Calculated properties

* Cs4FeMo3O12 (space group Cc): r2SCAN+U max. atomic moment 3.41 Bohr magnetons, μ0M 0.00 T, energy gain of the FM state over the most stable alternative spin configuration -1 meV per magnetic atom
* ordered In0.5Ga0.5N (space group Pna2_1): DFT-r2SCAN theoretical density 6.63 g/cm³, energy relative to competing phases 16 meV atom⁻¹, atomization energy per atom 4.06 eV per atom
* CdZn4Se5 (space group I-4m2): DFT-r2SCAN theoretical EP at the smallest direct gap 7.75 eV
* LiSr4CuO4(CO3)2 (space group Amm2): r2SCAN+rVV10 theoretical Eg 1.45 eV
* BaMg2(PO4)2 (space group R-3), temperature: 300: DFT-HSE06 BTE-predicted c-direction phonon thermal conductivity κph at 300 K in HSE06 1.74 W m-1 K-1
* Ba2CuGe2O7 (space group P-42_1m): HSE06, on the structure from r2SCAN+U, of the electrons alone, at long wavelengths real part of the refractive index 1.762, optical anisotropy Δn 0.043
* AgCdGaTe3 (space group Cc), temperature: 600, bands: hse06, carriers: electrons, doping: 19: perturbation theory (r2SCAN) ε∞ used in AMSET 9.2
* SrRhBe (space group P4/nmm): vdW-DF3-opt2 theoretical density 4.65 g/cm³, energy relative to competing phases 36 meV atom⁻¹, N(EF) 0.47 per eV per atom
* Hg2Cd2ZnTe5 (space group I-4m2): DFT-r2SCAN incompressibility 42 GPa
* B1 aluminium nitride: DFT-r2SCAN E_form -1.46 eV per atom; vs experimental value: AlN (hexagonal, P63mc): formation enthalpy = -318.6 kJ/mol
* (1 3 0)-oriented BaMg5Au3 surface (space group Cmcm): DFT-r2SCAN work function φ 3.29 eV
* CsTeSe3 (space group P2_1/c): Boltzmann equation in r2SCAN+rVV10 Wigner coherence term as a fraction of the total lattice thermal conductivity at 300 K (r2SCAN, Boltzmann transport) 22.41 %, max-to-min anisotropy ratio of the phonon thermal conductivity at 300 K from r²SCAN BTE calculations 1.55, smallest principal value of the lattice thermal conductivity tensor at 300 K from the Boltzmann transport equation with r²SCAN 0.42 W m-1 K-1, ⟨Γ/ω⟩ (phonon BTE, r2SCAN, 300 K) 3.85 %, average lattice thermal conductivity at 300 K from the Boltzmann transport equation with r2SCAN 0.54 W m-1 K-1
* CuPS (space group Pnma): r2SCAN+rVV10 volume 17.1 Å^3/atom
* MgTi4O8 (space group F-43m), wavelength: 633, thickness: 10: PBEsol, from the optical spectrum conduction-electron plasma energy 2.51 eV
* Ag2TeSe2 (space group C2/m): r2SCAN+rVV10 ħω_p,a 1.93 eV, unscreened plasma frequency along b 3.41 eV, ωp (E ∥ c) 3.82 eV, plasma frequency maximized over polarization directions 3.84 eV
* (1 1 0)-oriented MnFe2Ge3 surface (space group Cmmm): DFT-r2SCAN work function φ 4.56 eV